lead hafnate [R-3], gap: HSE06
functional: the Bethe-Salpeter equation (on r²SCAN's bands, from HSE06's gap)
energy of the lowest optically active exciton (with E<sub>g</sub> from HSE06): 4.21 eV

LuScAl<sub>2</sub>O<sub>6</sub> [Pmn2<sub>1</sub>], gap: HSE06
functional: the Bethe-Salpeter equation (on r²SCAN's bands, from HSE06's gap)
energy of the lowest optically active exciton (with E<sub>g</sub> from HSE06): 5.82 eV